Simulation summary

crystal; space group; system; method; lattice thermal conductivity [W/(m K)]; isotopically pure lattice thermal conductivity [W/(m K)]; lattice thermal conductivity in 100 nm grains [W/(m K)]; lattice thermal diffusivity [mm²/s]; isochoric heat capacity [MJ/(m³ K)]; heat capacity weighted anharmonic linewidth percent of frequency
Al2 Ge1 Se1; I-42d; T/K = 600; r2SCAN; 10; 10; 5.4; 6.0; 1.70; 1.9